DFT results

We ran HSE on wurtzite GaN co-doped with Sr (4.17% of cation sites) and Zr (4.17% of cation sites) (0 GPa, Ga₄₄Sr₂Zr₂N₄₈ quasirandom supercell, single configuration) (remark: not checked against measurements) and found that its static relative permittivity ε_r normal to c at constant strain is 9.86 and its clamped static relative permittivity along the c axis is 11.42.
We ran transition-state theory on optB88-vdW//r²SCAN+rVV10 on dimethylbis(methylcyclopentadienyl)hafnium adsorbed on a full inhibitor layer of (dimethylamino)trimethylsilane (bound by SiMe3(NMe2) + H* → SiC3H9* + C2H7N; 2.5 per nm²), less one molecule per cell, on amorphous HfO₂ surface bearing 6.7 OH groups per nm² (at a gas pressure of 10 Pa, in a 1.19 nm² simulation cell) (remark: not checked against measurements; one patch of a glass that a learned potential made; with estimated vibrations) and found that its log10 of the equilibrium fractional coverage by the intact molecule at 250 °C, ignoring reactions is -2.6.
When a Ga atom (bonded to 4 O; 3.45 Å from the defect) at an O vacancy holding one H (charge -1; as H on metal; the missing O was bonded to 2 In and 1 Ga; nearest metals Ga at 1.5 Å, In at 1.7 Å, In at 2.3 Å, Ga at 3.8 Å and In at 3.9 Å) in amorphous InGaZnO_x (In/Ga/Zn molar ratio 2/1/1) is calculated with r²SCAN (remark: not checked against measurements; a learned potential made the glass; metals trap two of the electrons, and in HSE06 such forms are almost never as stable as charge +1; without the cell's charged background, about 0.2 eV higher per unit of positive charge; with the core hole its sign may differ), the initial-state Ga 1s core-level shift (CLS) from the mean Ga binding energy in the defect-free film is 0.11 eV and the Ga 1s binding energy shift without final-state effects, relative to the same atom in the absence of the defect is -0.02 eV.
We ran r²SCAN + Boltzmann transport with a constant mean free path on beta-LiSn (r2SCAN-relaxed structure) (remark: this method missed its lab check) and found that its ordinary low-field Hall coefficient R_H for B ∥ a at 295 K (negative for electrons) is 6.33 ×10⁻¹⁰ m³/C, its ordinary weak-field Hall coefficient at 295 K with the field along the c axis (negative for electron-like carriers) is 2.08 ×10⁻¹⁰ m³/C and its low-field ordinary Hall constant at 295 K, averaged over field directions (positive if hole-like) is 4.92 ×10⁻¹⁰ m³/C.
We ran CCSD(T)//ωB97M-V on the gas-phase reaction InCl2(NHEt) → InCl2(NH2) + C2H4 (remark: not checked against measurements) and found that its ΔH‡_298K for a single step is 268.3 kJ/mol.
We ran r²SCAN ΔSCF on r²SCAN+rVV10 geometries on an O atom (in Cl3MoO; bonded to Mo, and to Al of the surface) of reacted MoOCl4 (split into Cl3MoO (on Al and Ni) and Cl (on Al and Ni)) on bare NiAl(110) (coverage 1.08 per nm²) (remark: not checked against measurements; other products may be lower) and found that its O 1s binding energy shift relative to O bonded to Mo in gas-phase MoOCl₄ (work function of the adsorbate-free surface added) is -4.14 eV, its ΔBE_initial(O 1s) vs. O bonded to Mo in MoOCl₄(g), with Φ of the adsorbate-free surface added is -1.51 eV and its final-state effect on the O 1s core-electron binding energy shift from O bonded to Mo in gaseous MoOCl₄, with energy scales aligned by adding the adsorbate-free surface's work function is -2.63 eV.
We ran transition-state theory on r²SCAN+rVV10 on tricarbonyl(trimethylenemethane)ruthenium adsorbed on a full inhibitor layer of butanethiol (bound by BuSH + OH* → C4H9S* + H2O; 2.7 per nm²) on amorphous TiO2 with 4.1 OH per nm² (1.46 nm² cell) (remark: not checked against measurements; one patch of a glass that a learned potential made; with estimated vibrations) and found that its Arrhenius desorption activation energy of the intact molecule at 250 °C is 0.64 eV, its log₁₀ of the Arrhenius prefactor for desorption of the intact molecule, in s⁻¹, at 250 °C is 17.6, its log10 of the molecular desorption rate constant in s⁻¹ at 150 °C is 9.9, its log10 of the molecular desorption rate constant in s⁻¹ at 250 °C is 11.4 and its log10 of the molecular desorption rate constant in s⁻¹ at 350 °C is 12.3.
When a substitutional nitrogen impurity (N_O) in amorphous InGaZnO₄ (O site with Ga–O = 1.89 Å, Zn–O = 2.07, 2.15 Å and In–O = 2.13 Å before defect formation) is calculated with HISS (remark: a learned potential made the glass; not checked against measurements, and a related check on crystals missed; a single hole may be bound too weakly; one site in one model), the charge-state transition level (+/0) under the CBM is 1.13 eV, the charge-state transition level (0/−) under the CBM is 0.93 eV, the charge-state transition level (+/0) referenced to the VBM is 2.30 eV and the charge-state transition level (0/−) referenced to the VBM is 2.50 eV.